At the mBEEF level, RuRhNi2Cu8 (I4/mmm) shows a theoretical electronic band gap of 0.00 eV.

At the DFT-r2SCAN level, monoclinic FeSi2Ti2 (C2/m, monoclinic) shows an E_form of -0.65 eV/atom.

At the DFT-r2SCAN level, Ge substituting for Ga in Ag6ZnGa (P4/mmm) (1 in 4) shows an average DOS within approximately ±0.4 eV of the Fermi level of 0.293 states/eV per atom.

According to rVV10, monoclinic Ag2BC11F10 (Cm, monoclinic) (dopants close together) (remark: doubtful: the reference from which the result counts may be unsound) has a pair association energy (negative favors association) of -1.978 eV.

According to HISS+SOC, monoclinic GaIn3N6Sc2(100) surface (C2/m, monoclinic) (14.4 Å thick) has an ionisation energy of 4.34 eV.

According to MACE-MPA-0 (machine-learned potential), orthorhombic CoK2Pd2S4 (Fmmm, orthorhombic) has a Voigt–Reuss–Hill shear modulus of 7.51 GPa, a modulus of elasticity (Hill average) of 19.77 GPa, a Poisson's ratio (Hill) of 0.317, a longitudinal sound speed in the polycrystalline material of 2.780 km/s, a transverse wave speed cT in a polycrystalline solid of 1.440 km/s and a Debye characteristic temperature from elastic data of 165.6 K.

At the DFT-r2SCAN level, rhombohedral Br6CaInPbTl (R3, rhombohedral) shows a C33 of 19.91 GPa, a C44 of 8.08 GPa, an enthalpy of mixing ΔH_mix from the R3 end members CaIn2PbBr6 and CaTl2PbBr6 of -0.023 meV atom⁻¹, a Poisson's ratio (Hill) of 0.374, a longitudinal sound speed in the polycrystalline material of 2.433 km/s and a transverse wave speed cT in a polycrystalline solid of 1.090 km/s.

According to DFT-PBEsol, a neutral Ti_V center in tetragonal O6TaTiV (P42nm, tetragonal) (36-atom supercell) has a net spin magnetic moment per cell of 7 Bohr magnetons and a largest local magnetic moment (spin contribution) of 1.496 Bohr magnetons.

At the DFT-PBEsol level, Pd6SiSb2 (P31m) shows an average DOS within approximately ±0.4 eV of the Fermi level of 0.334 states/eV per atom.

At the DFT-PBEsol level, tetragonal CrNTi(100) surface (P4/nmm, tetragonal) (4.4 Å thick) (remark: doubtful) shows a surface energy σ of 3.30 J m⁻².

At the vdW-DF2 level, hexagonal Ir3La2Ru (P63/mmc, hexagonal) shows an average DOS within approximately ±0.4 eV of the Fermi level of 0.789 states/eV per atom.

According to DFT-r2SCAN, a Ga_Al center (site 1 of 3) in tetragonal Al4IrPt3Y2 (P-4m2, tetragonal) (1 out of 16) has a unit cell dimension a of 4.184 Å, a length of lattice vector c of 10.34 Å, an average distance from the dopant site to its 4 nearest neighbors of 2.535 Å and a relative change in volume per atom of -0.002 %.

At the MGGAC level, a neutral Co-on-Ni antisite (site 4 of 5) in Co3Ni5 (Pmm2) (32-atom cell) shows an average DOS within approximately ±0.4 eV of the Fermi level of 0.936 states/eV per atom, a spin polarization near the Fermi level of -71.75 %, a net spin magnetic moment per cell of 37.96 Bohr magnetons and a largest local magnetic moment (spin contribution) of 2.017 Bohr magnetons.

At the r2SCAN+D3(BJ)-ATM level, tetragonal AlAs2B(100) surface (P-4m2, tetragonal) (9.1 Å thick) shows an ionisation energy of 4.80 eV.

According to DFT-PBEsol, a neutral V_Ba center in cubic Ba3Nb4O12 (Im-3m, cubic) (vs. pure elements, 38 atoms/cell) has a defect formation energy of 4.28 eV.

At the r2SCAN+SOC level, rhombohedral CuIn4Pd2(10-11) surface (R-3m, rhombohedral) (3.6 Å thick) shows a theoretical electronic band gap of 0.00 eV.

At the MACE-MPA-0 (machine-learned potential) level, monoclinic AsSb2SeTe (C2/m, monoclinic) (remark: doubtful: it includes the strain energy of another functional's geometry) shows an enthalpy of mixing ΔH_mix from the C2/m end members Sb2AsTe2 and Sb2AsSe2 of 4.325 meV atom⁻¹.

At the DFT-r2SCAN level, orthorhombic Ag2GeTe3(010) surface (Cmc21, orthorhombic) (7.6 Å thick) shows an ionisation energy of 5.30 eV.

According to DFT-PBEsol, a Sb_Se center (site 2 of 2) in orthorhombic SeTeZn2 (Pmm2, orthorhombic) (1 out of 6) (remark: doubtful) has a substitutional energy of 2.08 eV.

At the rVV10 level, a Bi_As center (3-fold site) in triclinic As2Te3 (P-1, triclinic) (1 out of 20) shows a unit cell dimension a of 4.148 Å, a lattice parameter b of 7.589 Å, a length of lattice vector c of 10.23 Å, an average distance from the dopant site to its 3 nearest neighbors of 3.055 Å and a relative change in volume per atom of 1.019 %.

According to DFT-r2SCAN, a neutral S_i center in monoclinic Mg2Pb5S7 (C2/m, monoclinic) (vs. pure elements, 42 atoms/cell) has a defect formation energy of 1.64 eV.

At the mBEEF level, an As_Te center in tetragonal Ag2I4Te (I4/m, tetragonal) (1 out of 4) shows a theoretical max. energy gap near EF of 1.009 eV and a theoretical gap between the highest occupied and lowest unoccupied levels of 1.009 eV.

According to mBEEF, a Ca_Sc center in orthorhombic AlInN4Sc2 (Cmmm, orthorhombic) (1 out of 8) (remark: doubtful: it includes the strain energy of another functional's geometry) has a substitutional energy of 3.98 eV.

At the optB88-vdW level, tetragonal CuLa3(110) surface (P4/mmm, tetragonal) (7.7 Å thick) (remark: doubtful) shows an average DOS within approximately ±0.2 eV of the Fermi level of 1.442 states/eV per atom.

According to DFT-PBEsol, tetragonal CaPb4S5 (I4/m, tetragonal) has a theoretical max. energy gap near EF of 0.970 eV and a theoretical gap between the highest occupied and lowest unoccupied levels of 0.970 eV.

According to DFT (LDA), a C_O center (site 5 of 7) in orthorhombic Ba2O22Ti13 (Cmce, orthorhombic) (1 out of 44) (remark: doubtful: it includes the strain energy of another functional's geometry) has a substitutional energy of 5.80 eV.

At the DFT-r2SCAN level, monoclinic AgAlAuHgSc4 (C2/m, monoclinic) shows a density ρ of 7.342 g/cm3, a mean distance to the closest neighbouring atom of 2.876 Å, a unit cell dimension a of 16.27 Å, a lattice parameter b of 4.826 Å, a length of lattice vector c of 8.336 Å and an angle β between the conventional lattice vectors a and c of 100.0 °.

According to HISS, a (110) film of Ir5CoAl4 (about 8 Å thick, with Ni for the outermost Co) has an average DOS within approximately ±0.2 eV of the Fermi level of 0.242 states/eV per atom.

At the r2SCAN+D3(BJ) level, trigonal GePd2 (P31m, trigonal) shows an average DOS within approximately ±0.4 eV of the Fermi level of 0.218 states/eV per atom.

At the PBEsol+SOC level, monoclinic Mg4NiO5(100) surface (C2/m, monoclinic) (4.3 Å thick) shows a largest local magnetic moment (spin contribution) of 0.859 Bohr magnetons and a largest orbital moment magnitude on any atom of 0.082 Bohr magnetons.

According to r2SCAN+rVV10, monoclinic Cl2HTl (P21/m, monoclinic) has a unit cell dimension a of 4.740 Å, a lattice parameter b of 4.497 Å and a length of lattice vector c of 9.376 Å.

At the r2SCAN+SOC level, InGa4P4Sb (Imm2) shows a direction-averaged hole mass mh (harmonic mean) of 0.206 m_0.